{"formula": "lead(II) oxide", "sg": "R3", "xc": "r²SCAN", "D_calc [g/cm3]": 8.93, "E_hull (compound itself excluded from the hull) [meV per atom]": 36, "atomisation energy per atom [eV per atom]": 4.04, "experimental value": "PbO (litharge, P4/nmm): density 9.14 g/cm³; PbO (phase not stated): cohesive energy 661.5 kJ/mol (298.15 K, atomisation enthalpy at 298 K)"}